La2Au2In in P4/mbm; r2SCAN; electrons per atom (filled shells, La 5d) 2.2; band centre from the Fermi level (filled shells, La 5d) -2.49 eV; electrons per atom (filled shells, La 4f) 0.2; band centre from the Fermi level (filled shells, La 4f) -2.10 eV; electrons per atom (filled shells, Au 5d) 9.5; band centre from the Fermi level (filled shells, Au 5d) -5.06 eV
L10 FeNi; r2SCAN; electrons per atom (filled shells, Fe 3d) 6.7; band centre from the Fermi level (filled shells, Fe 3d) -2.99 eV; electrons per atom (filled shells, Ni 3d) 8.8; band centre from the Fermi level (filled shells, Ni 3d) -2.33 eV
V12Ga3Si in Pmmm; r2SCAN; electrons per atom (filled shells, Si 3p) 3.2; band centre from the Fermi level (filled shells, Si 3p) -3.61 eV
tetragonal BaCoAgP in P4/nmm, #129; r2SCAN; electrons per atom (filled shells, P 3p) 4.1; band centre from the Fermi level (filled shells, P 3p) -4.17 eV
tetragonal CsTlPbF4 in I4mm, #107; r2SCAN; electrons per atom (filled shells, Cs 5p) 5.9; band centre from the valence band top (filled shells, Cs 5p) -7.56 eV; electrons per atom (filled shells, Tl 6s) 1.9; band centre from the valence band top (filled shells, Tl 6s) -3.79 eV; electrons per atom (filled shells, Tl 6p) 0.4; band centre from the valence band top (filled shells, Tl 6p) -3.65 eV
orthorhombic BaLaCuS3 in Pnma, #62; r²SCAN+rVV10; electrons per atom (filled shells, Ba 5p) 6.0; band centre from the valence band top (filled shells, Ba 5p) -12.97 eV; electrons per atom (filled shells, La 5d) 1.9; electrons per atom (filled shells, La 4f) 0.2; band centre from the valence band top (filled shells, La 4f) -1.88 eV; electrons per atom (filled shells, Cu 3d) 9.7
cubic KBa4B3N6 in Im-3m, #229; r2SCAN; electrons per atom (filled shells, N 2p) 4.4; band centre from the valence band top (filled shells, N 2p) -2.02 eV
hexagonal Ca2Mg3Zn3Ge3 in P-62m, #189; r2SCAN; electrons per atom (filled shells, Zn 3d) 10; band centre from the Fermi level (filled shells, Zn 3d) -7.45 eV; electrons per atom (filled shells, Ge 4s) 1.7; band centre from the Fermi level (filled shells, Ge 4s) -8.50 eV; electrons per atom (filled shells, Ge 4p) 4.3; band centre from the Fermi level (filled shells, Ge 4p) -2.33 eV
Sr2PtAgZn6 in C2/m; r2SCAN; electrons per atom (filled shells, Pt 5d) 9.4; band centre from the Fermi level (filled shells, Pt 5d) -3.16 eV; electrons per atom (filled shells, Ag 4d) 9.9; band centre from the Fermi level (filled shells, Ag 4d) -5.18 eV; electrons per atom (filled shells, Zn 3d) 10; band centre from the Fermi level (filled shells, Zn 3d) -7.61 eV
monoclinic PrTm3S6 in P21/m, #11; r2SCAN; electrons per atom (filled shells, Pr 5d) 1.8; electrons per atom (filled shells, Tm 5d) 1.8; electrons per atom (filled shells, S 3p) 4.7; band centre from the valence band top (filled shells, S 3p) -2.24 eV
monoclinic La4NiSe3 in P2/c, #13; r²SCAN+rVV10; electrons per atom (filled shells, Se 4p) 4.5; band centre from the Fermi level (filled shells, Se 4p) -4.06 eV
Ca3Ru4Si4 in I-43m; r2SCAN; electrons per atom (filled shells, Ru 4d) 7.7; band centre from the Fermi level (filled shells, Ru 4d) -2.51 eV; electrons per atom (filled shells, Si 3p) 3.0; band centre from the Fermi level (filled shells, Si 3p) -3.16 eV
Mg2Ir3Si in Cmmm; r2SCAN; electrons per atom (filled shells, Ir 5d) 8.4; band centre from the Fermi level (filled shells, Ir 5d) -2.91 eV; electrons per atom (filled shells, Si 3p) 2.9; band centre from the Fermi level (filled shells, Si 3p) -5.13 eV
tetragonal YSn2Bi in P4/mmm, #123; r²SCAN+rVV10; electrons per atom (filled shells, Y 4d) 2.1; band centre from the Fermi level (filled shells, Y 4d) -2.89 eV; electrons per atom (filled shells, Sn 5s) 1.6; band centre from the Fermi level (filled shells, Sn 5s) -6.98 eV; electrons per atom (filled shells, Sn 5p) 2.5; band centre from the Fermi level (filled shells, Sn 5p) -3.13 eV
tetragonal RbTl2PaF8 in I-4m2, #119; r2SCAN; electrons per atom (filled shells, Rb 4p) 6.0; band centre from the valence band top (filled shells, Rb 4p) -7.69 eV; electrons per atom (filled shells, Tl 6s) 1.9; band centre from the valence band top (filled shells, Tl 6s) -1.46 eV; electrons per atom (filled shells, Tl 6p) 0.4; band centre from the valence band top (filled shells, Tl 6p) -2.90 eV
half-Heusler HfCoSb; r2SCAN; electrons per atom (filled shells, Sb 5p) 3.6; band centre from the valence band top (filled shells, Sb 5p) -3.45 eV